Simulation summary

| formula | symmetry | system | method | remark | specific surface energy [J/m2] |
|---|---|---|---|---|---|
| Mo4BSi (101) surface | P4/mcc, no. 124 | 7.4 Å film | HSE | doubtful: it includes the strain energy of another functional's geometry | 2.7 |
| Ga2BN2P (100) surface | Imm2, no. 44 | 6.4 Å film | GGA-PBEsol | - | 1.2 |
| Cd2Zn3S4Se | Imm2 | (100) surface, 3.9 Å film | HSE | - | 0.3 |
| CaLa4Te5 (110) surface | I4/mmm, no. 139 | 12.7 Å film | PET-MAD-S 1.6 (machine-learned potential) | - | 0.4 |
| hexagonal tripotassium bismuthide (0001) surface | P63/mmc, no. 194 | 21.7 Å film | MS1 | doubtful: it includes the strain energy of another functional's geometry | 0.2 |
| ordered Mg0.25Cd0.25Zn0.5O (100) surface | I-4m2, no. 119 | 4.4 Å film | GGA-PBEsol | - | 0.7 |
| MgY2Sc (110) surface | P4/mmm, no. 123 | 12.4 Å film | GGA-PBEsol | - | 1.1 |
| ordered Sc0.75Ga0.25N (010) surface | C2/m, no. 12 | 7.8 Å film | mBEEF | doubtful: it includes the strain energy of another functional's geometry | 2.7 |
| ordered TaW0.5Mo0.5 (110) surface | P4/mmm, no. 123 | 4.5 Å film | PET-MAD-S 1.6 (machine-learned potential) | - | 3.0 |
| Zr4Ag3 (100) surface | I4/mmm, no. 139 | 6.7 Å film | r²SCAN+SOC | doubtful: it includes the strain energy of another functional's geometry | 1.7 |
| LaRhNiSi2 (100) surface | P4/nmm, no. 129 | 6.1 Å film | GGA-PBEsol | - | 1.8 |
| ScAgTe2 (001) surface | P-421m, no. 113 | 13.7 Å film | HSE | - | 0.3 |
| YbCu2Si2 (100) surface | I4/mmm, no. 139 | 3.9 Å film | HSE | doubtful: it includes the strain energy of another functional's geometry | 1.4 |
| Pt2AuGa2 | P4/mbm | (100) surface, 7.4 Å film | r²SCAN+D3(BJ)-ATM | - | 1.5 |
| ordered Ge0.5Si0.5O2 (001) surface | P-421m, no. 113 | 11.2 Å film | GGA-PBEsol | - | 2.6 |
| RhBi2 | P21/c | (001) surface, 12.3 Å film | GGA-PBEsol | - | 0.8 |
| Cu2ZnSiS3Te (010) surface | Cm, no. 8 | 11.3 Å film | PET-OMAD-S+D3(BJ) (machine-learned potential) | - | 0.9 |
| manganese aluminum (110) surface | Pm-3m, no. 221 | 10.3 Å film | r²SCAN | - | 1.5 |
| Y3Sc2InN6 (010) surface | Cmmm, no. 65 | 21.3 Å film | HSE | - | 1.1 |
| Mn2Ta2O7 (110) surface | C2/m, no. 12 | 10.5 Å film | r²SCAN | not the ground state | 0.7 |
| NiZnAs (001) surface | P4/nmm, no. 129 | 5.5 Å film | SevenNet-l3i5 (machine-learned potential) | - | 0.5 |
| Fe3PtNi3 (100) surface | I4mm, no. 107 | 3.8 Å film | r²SCAN | doubtful: the cell's symmetry or starting geometry may have kept it from a lower structure | 2.2 |
| YHfIr2 | P4/mmm | (110) surface, 9.1 Å film | r²SCAN | - | 1.6 |
| Ag2CuSbSe4 (100) surface | I-42m, no. 121 | 8.6 Å film | HSE | doubtful: it includes the strain energy of another functional's geometry | 0.5 |
| CsO4Br (001) surface | I41/amd, no. 141 | 7.4 Å film | r²SCAN | - | 0.1 |
| Ba2Ti3Se8 | C2/m | (110) surface, 19.8 Å film | GGA-PBEsol | - | 0.2 |
| CoCu2Al3 (11-20) surface | P3m1, no. 156 | 6.8 Å film | r²SCAN+rVV10 | doubtful: it includes the strain energy of another functional's geometry | 1.7 |
| RhPd4 (10-11) surface | R-3m, no. 166 | 4.7 Å film | HSE | doubtful: it includes the strain energy of another functional's geometry | 1.7 |
| LaNbSi3 | P63/mmc | (11-20) surface, 9.3 Å film | GGA-PBEsol | - | 1.8 |
| MgS | P42/mnm | (001) surface, 10.2 Å film | revTPSS | doubtful: it includes the strain energy of another functional's geometry | 0.6 |
| Ta3Ru2Al (110) surface | P4/mmm, no. 123 | 8.4 Å film | r²SCAN | - | 2.2 |
| HfTi2Sb (001) surface | Cmcm, no. 63 | 5.9 Å film | r²SCAN+SOC | doubtful: it includes the strain energy of another functional's geometry | 1.9 |